Cd3 Cs1 La1 Te5 [R3m, #160] was studied in HSE06, where its calculated minimum direct band gap equals 1.86 eV.